r²SCAN + T-matrix and Boltzmann transport gives a Cr dopant on a C site in 4H-SiC (Cr_C at the k site of the 4H polytype, relaxed off-site to a vacancy-interstitial-like geometry, +1 charge state with 3 unpaired electrons, 1×10²⁰ defects cm⁻³, without free-carrier scattering) (remark: this method missed its lab check on dopants that give free carriers; the defect's scattering is probably a little low; leaves out scattering by the defect's spin or reorientation) a lattice thermal conductivity at 300 K (perpendicular to c) of 156 W/(m K) and a lattice thermal conductivity at 300 K (along c) of 146 W/(m K).

r²SCAN with HSE06 band edges predicts that a Li interstitial in alpha-Al2O3 (R-3c) (remark: a lower state may be missing) has a highest stable charge of 1 e and a lowest stable charge of 0.00 e.

rev-vdW-DF2 gives Al-terminated Al3Ti(110) with O at the transition state for inward diffusion (1.4 × 10¹⁴ O atoms/cm², between the preferred subsurface site in the top 2.15 Å and the preferred site 2.15–5 Å deep) a vibrational frequency of O in the fixed host (lower of two modes across the path) of 494 cm⁻¹ and a vibrational frequency of O in the fixed host (higher of two modes across the path) of 545 cm⁻¹.

LAK on r²SCAN geometries gives a Zn atom (bonded to 4 O at 1.94 to 2.03 Å) in amorphous InGaZnO_x (In/Ga/Zn molar ratio 1/3/2) (no defects, quench #5) (remark: such values missed their lab check; a learned potential made the glass) a quadrupole coupling C_Q of ⁶⁷Zn of -14.1 MHz.

r²SCAN+rVV10 with HSE06 band edges gives interstitial Ni in 3R-MoS2 (R3m) (remark: a lower state may be missing) a zero phonon line (electron capture at charge +1) of 1.25 eV, a relaxation energy (electron capture at charge +1) of 0.03 eV and an emission width at 300 K (electron capture at charge +1) of 0.09 eV.

RPBE ΔSCF on r²SCAN+rVV10 geometries predicts that a surface Al atom (bonded to 9 Al, and to O of the adsorbate; 0.3 Å above the adsorbate-free surface's top heavy atom) beside intact adsorbed MeOH on bare Al(111) (coverage 0.91 per nm²) (remark: its lab check passed, but had no case like this) has a core-level Al 2p3/2 binding energy (from the Fermi level, calibrated to one measured line) of 73.18 eV and a core-level Al 2p3/2 binding-energy shift (relative to the substrate's own line) of 0.54 eV.

transition-state theory on rev-vdW-DF2//r²SCAN+rVV10 gives MoCl5 adsorbed on a full inhibitor layer of (dimethylamino)trimethylsilane (bound by SiMe3(NMe2) + H* → SiC3H9* + C2H7N; 2.5 per nm²), less one molecule per cell, on amorphous HfO2 surface bearing 6.7 OH groups per nm² (surface cell area 1.19 nm²) (remark: not checked against measurements; one patch of a glass that a learned potential made; with estimated vibrations) a Arrhenius activation energy of molecular desorption (400 °C) of 1.76 eV, a log10 of the rate constant of molecular desorption in s⁻¹ (250 °C) of 2.1, a log10 of the rate constant of molecular desorption in s⁻¹ (400 °C) of 5.9 and a log10 of the rate constant of molecular desorption in s⁻¹ (550 °C) of 8.3.

DD-RSH-CAM gives Ru on Ti's site in Pb2ZrTiO6 (R3m) a distance from the Ru atom to its nearest neighbour, O (charge 0) of 1.91 Å, a displacement of the Ru atom from the lattice site (charge 0) of 0.13 Å, a distance from the Ru atom to its nearest neighbour, O (charge -1) of 2.03 Å, a displacement of the Ru atom from the lattice site (charge -1) of 0.15 Å, a distance from the Ru atom to its nearest neighbour, O (charge -2) of 2.09 Å and a displacement of the Ru atom from the lattice site (charge -2) of 0.15 Å.

DD-PBE0 on r²SCAN geometries predicts that Ru_i in amorphous Zr2Al2O7 (q = +2, midgap Fermi level, mean over the most stable site in each supercell) (remark: not checked against measurements; a learned potential made the glass; the glass settled further in some cells) has a solution energy (against a free Ru atom) of -3.62 eV.

transition-state theory on r²SCAN+rVV10 gives the reaction SiH2Cl2(g) → SiHCl2* + H* (dissociative adsorption) at the two atoms of one dimer (bare Si and bare Si) on clean silicon (001) 2×1 surface with one phosphorus atom just beneath the site (2.36 nm² supercell) (remark: this method missed its lab check on barriers) a log10 of the rate of crossing the barrier in s⁻¹ (from the gas at 1 Torr, per free site, 400 °C) of 2.1, a log10 of the rate of crossing the barrier in s⁻¹ (from the gas at 1 Torr, per free site, 600 °C) of 1.9, a log10 of the rate of crossing the barrier in s⁻¹ (from the gas at 1 Torr, per free site, 800 °C) of 1.9, a log10 of the rate of crossing the barrier in s⁻¹ (from the gas at 1 Torr, per free site, 1000 °C) of 1.9, a log10 of the rate constant of crossing the barrier in s⁻¹ (from the adsorbed state, 400 °C) of 10.4 and a log10 of the rate constant of crossing the barrier in s⁻¹ (from the adsorbed state, 600 °C) of 10.8.

r²SCAN+rVV10 gives XeF2 on Ir(111) with one fcc-hollow O per four surface Ir atoms in a (2×2) arrangement (coverage 0.98 per nm², reacted: split into Xe (on Ir) and 2 × F (on Ir), 2 Xe-F bonds opened) (remark: not checked against measurements; other products may be lower) a reactive adsorption energy from the gas (negative if exothermic) of -4.50 eV.

HSE06 hybrid DFT predicts that diffusion of O-site N via O vacancies in bixbyite In2O3 (path: the lowest for long-range travel, charge +1) (remark: not checked against measurements) has a migration barrier of 1.62 eV.